First-principles data

| compound | symmetry | case | method | remark | result |
|---|---|---|---|---|---|
| ScBi2AlO6 | R3 | Ge substitutional on Bi (site 1 of 2), sublattice concentration 1/6 | r2SCAN+rVV10 | - | net spin magnetization integrated over the cell 1 μ_B; largest on-site spin moment 0.176 μ_B |
| InGaAl4N6 | Cm | S substitutional on N (site 5 of 6), with 16.7% sulfur | PBE+D2 | doubtful | net spin magnetization integrated over the cell 0.091 μ_B; largest on-site spin moment 0.017 μ_B |
| Y2TaNbO8 | P2 | neutral Y vacancy (site 1 of 2), 24-atom cell | GGA-PBE | doubtful: the moment doesn't fit the electron count, so bands are partly filled on this k-mesh | net spin magnetization integrated over the cell 1.656 μ_B; largest on-site spin moment 0.268 μ_B |
| indium(I) tetrafluoroborate | Pnma | neutral F-site vacancy (site 1 of 3), supercell size: 24 atoms | revPBE | - | net spin magnetization integrated over the cell 1 μ_B; largest on-site spin moment 0.103 μ_B |
| β-cristobalite silica | I-42d | Al substitutional on Si, +1% biaxial strain in the (001) plane, 1/8 doping | GGA-PBE | - | net spin magnetization integrated over the cell 1 μ_B; largest on-site spin moment 0.123 μ_B |
| carbon dioxide | Ima2 | P substitutional on O (site 2 of 3), with 4.17% phosphorus | GGA-PBEsol | - | net spin magnetization integrated over the cell 1 μ_B; largest on-site spin moment 0.408 μ_B |
| MnBi2S2Te2 | R3m | Sn substituting for Bi (next to 6 S), 25% Sn | rev-vdW-DF2 | - | net spin magnetization integrated over the cell 9.041 μ_B; largest on-site spin moment 4.125 μ_B |
| Mg3Zn3TeSe5 | P31m | Sb substitutional on Se (next to 1 Mg and 3 Zn), with 20% antimony | mBJ | doubtful: the moment doesn't fit the electron count, so bands are partly filled on this k-mesh | net spin magnetization integrated over the cell 0.750 μ_B; largest on-site spin moment 0.182 μ_B |
| InGaPAs | P3m1 | neutral In vacancy (next to 4 As), 32-atom cell | GGA-PBEsol | doubtful: the moment doesn't fit the electron count, so bands are partly filled on this k-mesh | net spin magnetization integrated over the cell 0.653 μ_B; largest on-site spin moment 0.063 μ_B |
| GeSi2N4 | Imma | neutral Si-site vacancy (6-fold site), supercell size: 28 atoms | GGA-PBEsol | doubtful | net spin magnetization integrated over the cell 0.350 μ_B; largest on-site spin moment 0.057 μ_B |
| Si2CO6 | C2 | neutral H in an interstitial position, supercell size: 36 atoms | GGA-PBE | - | net spin magnetization integrated over the cell 1 μ_B; largest on-site spin moment 0.557 μ_B |
| WMoSSe3 | P3m1 | Nb substituting for W (next to 6 Se), 16.7% Nb | GGA-PBEsol | doubtful | net spin magnetization integrated over the cell 0.000 μ_B; largest on-site spin moment 0.000 μ_B |
| ordered Sn0.4Si0.6C | Cm | neutral Sn-site vacancy (site 1 of 2), supercell size: 30 atoms | PBEsol+D3 | - | net spin magnetization integrated over the cell 2 μ_B; largest on-site spin moment 0.689 μ_B |
| GdS | Fm-3m | neutral S interstitial, 32-atom cell | GGA-PBEsol | not the ground state; doubtful | net spin magnetization integrated over the cell 108.5 μ_B |
| ordered ZnSe0.5Te0.5 | P3m1 | neutral Zn-site vacancy (next to 1 Se and 3 Te), supercell size: 36 atoms | GGA-PBE | doubtful | net spin magnetization integrated over the cell 0.248 μ_B; largest on-site spin moment 0.029 μ_B |
| ordered Ga0.625Al0.375Se | P3m1 | Si substitutional on Al (site 2 of 3), sublattice concentration 1/12 | r2SCAN+rVV10 | doubtful: the moment doesn't fit the electron count, so bands are partly filled on this k-mesh | net spin magnetization integrated over the cell 0.739 μ_B; largest on-site spin moment 0.098 μ_B |
| Co5O8 | F-43m | Zn substitutional on Co (4-fold site), sublattice concentration 1/10 | r²SCAN | - | net spin magnetization integrated over the cell 0.010 μ_B; largest on-site spin moment 2.680 μ_B |
| MgZn3O4 | R-3m | N substituting for O (next to 6 Zn), 1 in 16 | GGA-PBE | doubtful | net spin magnetization integrated over the cell 0.406 μ_B; largest on-site spin moment 0.162 μ_B |
| Ge2Si5C | I-4 | Mg substitutional on Si (next to 4 Si), sublattice concentration 1/20 | r²SCAN | doubtful: the moment doesn't fit the electron count, so bands are partly filled on this k-mesh | net spin magnetization integrated over the cell 0.664 μ_B; largest on-site spin moment 0.033 μ_B |
| zinc-blende GeC | F-43m | neutral C vacancy, 32-atom cell | GGA-PBEsol | doubtful: the moment doesn't fit the electron count, so bands are partly filled on this k-mesh | net spin magnetization integrated over the cell 0.667 μ_B; largest on-site spin moment 0.032 μ_B |
| SnSi4C5 | P3m1 | N substituting for C (site 3 of 5), 1 in 15 | GGA-PBE | doubtful | net spin magnetization integrated over the cell 0.121 μ_B; largest on-site spin moment 0.005 μ_B |
| normal spinel zinc orthostannate | - | neutral Zn-on-Sn antisite defect, supercell size: 28 atoms | GGA-PBE | doubtful | net spin magnetization integrated over the cell 0.266 μ_B; largest on-site spin moment 0.025 μ_B |
| In3P2As | P3m1 | Ru substitutional on In (next to 1 As and 3 P), sublattice concentration 1/12 | DFT-LDA | doubtful | net spin magnetization integrated over the cell 0.031 μ_B; largest on-site spin moment 0.013 μ_B |
| SnGeO4 | P-421m | V substituting for Sn, 25% V | PBE+U | - | net spin magnetization integrated over the cell 1 μ_B; largest on-site spin moment 1.028 μ_B |